the reaction SiCl2F* → SiClF* + Cl* on Si-terminated ZrSi2(021) (axes c < a < b) by RPBE//rev-vdW-DF2 (remark: the saddle has no imaginary mode on a rigid slab; the barrier may be too low, as DFT didn't follow the whole path) -> reaction barrier measured from the adsorbed reactant 0.60 eV
AlH(CH₃)₂* → Al(CH₃)₂* + H* step on Al-terminated RuAl(100) at a CH₃ precoverage of 6.5 nm⁻², slab cell with a surface area of 1.07 nm² by optB88-vdW//rev-vdW-DF2 (remark: the same calculation in rev-vdW-DF2 missed its lab check on clean surfaces' barriers; the barrier may be too high, as the path starts above the reactants' lowest state; the layer rearranges into a higher form than its reference, and a lower one may exist) -> reaction barrier measured from the adsorbed reactant 1.57 eV, transition-state energy relative to the gas-phase reactant 0.38 eV, transition-state energy relative to that on the clean surface, both referenced to the gas phase 1.31 eV
reaction Ru(Me-amd)2(CO)2* → Ru(Me-amd)2(CO)* + CO* on Ru(0001) precovered with 3.8 NH per nm², 1.59 nm² cell, Me-amd: N,N'-dimethylacetamidinate by r²SCAN+rVV10//rev-vdW-DF2 (remark: the same calculation in rev-vdW-DF2 missed its lab check on clean surfaces' barriers) -> reaction barrier measured from the adsorbed reactant 0.35 eV, transition-state energy relative to the gas-phase reactant -4.11 eV
dissociative step H₂* → 2 H* on the Ir(111) slab precovered to 2.5 Me-amd nm⁻², 1.61 nm² cell, Me-amd: N,N'-dimethylacetamidinate by RPBE//rev-vdW-DF2 (remark: the saddle is mainly another motion than the bond's breaking) -> reaction barrier measured from the adsorbed reactant 0.15 eV, reverse activation barrier from the separately adsorbed products 0.77 eV, transition-state energy relative to the gas-phase reactant 0.20 eV
decomposition of adsorbed SiHN(C(CH₃)(NCH₃))(CH₃) to adsorbed SiN(C(CH₃)(NCH₃))(CH₃) and adsorbed H over the Co/Si-terminated (110) surface of CoSi₂ by rev-vdW-DF2 (remark: this method missed its lab check) -> reaction barrier measured from the adsorbed reactant 0.78 eV
Ta(NH₂)(HI)I₄* dissociation into Ta(NH₂)I₄* + HI* on the nitrogen-terminated (10-11) surface of ε-TaN by optB88-vdW//rev-vdW-DF2 (remark: the same calculation in rev-vdW-DF2 missed its lab check; further bonds break past the saddle) -> reaction barrier measured from the adsorbed reactant 0.26 eV
the reaction CH3CCH* → CH2CCH* + H* on Al/Cu-terminated θ-CuAl2(101) by RPBE//rev-vdW-DF2 -> reaction barrier measured from the adsorbed reactant 1.71 eV, transition-state energy relative to the gas-phase reactant 0.49 eV
the reaction Ti(CH3CH(CH3)O)4* → Ti(CH3CH(CH3)O)3* + CH3CH(CH3)O* on Si-terminated C54-TiSi2(111) precovered with 4.4 I per nm², 1.82 nm² cell by rev-vdW-DF2 (remark: this method missed its lab check on clean surfaces' barriers; the surface itself rearranges; the layer rearranges into a higher form than its reference, and a lower one may exist; only an estimate, as no saddle converged) -> reaction barrier measured from the adsorbed reactant 0.73 eV
reaction Sc(CH3C(O)CHC(CH2)O)(acac)2* → Sc(acac)2* + CH3C(O)CHC(CH2)O* on Sc/Si-terminated ScSi(010) (axes c < a < b), acac: acetylacetonate by RPBE//rev-vdW-DF2 (remark: the saddle has no imaginary mode on a rigid slab) -> reaction barrier measured from the adsorbed reactant 0.62 eV
the reaction Sc(Me-amd)3* → Sc(CH3NC(CH3)NCH2)(Me-amd)2* + H* on Al/Sc-terminated Al3Sc(111) precovered with 2.5 CH3CH(CH2)CH3 per nm², 2.03 nm² cell, Me-amd: N,N'-dimethylacetamidinate by optB88-vdW//rev-vdW-DF2 (remark: the same calculation in rev-vdW-DF2 missed its lab check on clean surfaces' barriers) -> reaction barrier measured from the adsorbed reactant 1.00 eV, transition-state energy relative to the gas-phase reactant -1.29 eV, transition-state energy relative to that on the clean surface, both referenced to the gas phase 0.52 eV
reaction Si2H6* → 2 SiH3* on Si-terminated tetragonal WSi2(112) precovered with 14.5 Si per nm², slab cell with a surface area of 1.24 nm² by r²SCAN+rVV10//rev-vdW-DF2 (remark: the same calculation in rev-vdW-DF2 missed its lab check on clean surfaces' barriers; the surface itself rearranges; the layer rearranges into a lower form than its reference; an adsorbed state may be short-lived; the search may have missed a lower arrangement of the layer) -> reaction barrier measured from the adsorbed reactant 1.02 eV
the reaction MoH2Cp2* → MoHCp2* + H* on Si-terminated tetragonal MoSi2(112) precovered with 3.0 (Cp) per nm², 1.65 nm² cell by r²SCAN+rVV10//rev-vdW-DF2 (remark: the same calculation in rev-vdW-DF2 missed its lab check on clean surfaces' barriers; the search may have missed a lower arrangement of the layer) -> reaction barrier measured from the adsorbed reactant 0.74 eV
SiHCl₃(a) → SiCl₃(a) + H(a) on Si-terminated NbSi₂(10-12) predosed to a coverage of 9.1 Cl atoms/nm², slab cell with a surface area of 1.53 nm² by r²SCAN+rVV10//rev-vdW-DF2 (remark: the same calculation in rev-vdW-DF2 missed its lab check on clean surfaces' barriers; the surface itself rearranges; the layer rearranges into a lower form than its reference; an adsorbed state may be short-lived; the layer has a lower arrangement that the search missed; counts from the reactant's rearranged layer; the top may be too high, as its layer is in a higher form than the reactant's; the search may have missed a lower arrangement of the layer; may include a further rebuilding of the surface) -> reaction barrier measured from the adsorbed reactant 1.89 eV
CH₃CH₂OH(ads) → CH₃CH₂O(ads) + H(ads) on Me-amd-precovered (2.5 nm⁻²) Rh(111), 1.57 nm² cell, Me-amd: N,N'-dimethylacetamidinate by optB88-vdW//rev-vdW-DF2 (remark: the same calculation in rev-vdW-DF2 missed its lab check on clean surfaces' barriers) -> reaction barrier measured from the adsorbed reactant 0.78 eV, reverse activation barrier from the separately adsorbed products 0.82 eV
reaction AlBr₂Cl* → AlBr₂* + Cl* on Al-terminated D023-ZrAl₃(110) by rev-vdW-DF2 (remark: this method missed its lab check) -> reaction barrier measured from the adsorbed reactant 0.10 eV, transition-state energy relative to the gas-phase reactant -2.23 eV
splitting of surface-bound Ni(CH₃N(CH₂)CH₂CH₂N(CH₃)CH₃)Cl₂ into NiCl₂ and CH₃N(CH₂)CH₂CH₂N(CH₃)CH₃ adsorbates on the aluminum/nickel-terminated (110) face of NiAl by RPBE//rev-vdW-DF2 -> reaction barrier measured from the adsorbed reactant 0.25 eV